Computed values

According to r2SCAN, ThCo2B2 (I4/mmm) has a r2SCAN square-wire resistivity ρ (w = 8 nm, T = 300 K) of 14.1 micro-ohm cm.